First-principles data

tetragonal CsMnP in P4/nmm, no spin by DFT (PBE) => calculated bandgap 0.00 eV
C in Fd-3m by GW (G0W0 from PBE) => calculated Eg^dir 7.387 eV; vs experiment: smallest direct gap = 7.02 eV (diamond, single crystal, 295 K, reflectance)